First-principles data

[PBEsol ΔSCF on r2SCAN+rVV10 geometries] amorphous Al2O3 surface at a coverage of 7.2 F atoms per nm², surface Al atom (bonded to F and 3 O, and to N of the adsorbate; 1.6 Å below the adsorbate-free surface's top heavy atom) beside intact adsorbed SiH(NMe2)3, coverage 0.90 per nm² (remark: its lab check passed, but had no case like this; one small patch, and a learned potential made the glass; the surface is metastable, as it has a lower form): XPS chemical shift of Al 2p3/2 from the substrate component = 0.30 eV